Simulation summary

| formula | system | theory | remark | segregation energy from a substitutional site in bulk Mo (negative if bound) [eV] |
|---|---|---|---|---|
| Cr at the Σ3 (112)[1-10] symmetric tilt grain boundary in bcc Mo | substituting on the most compressed Mo site, one solute atom per 0.73 nm² | r²SCAN | this method missed its lab check | 0.03 |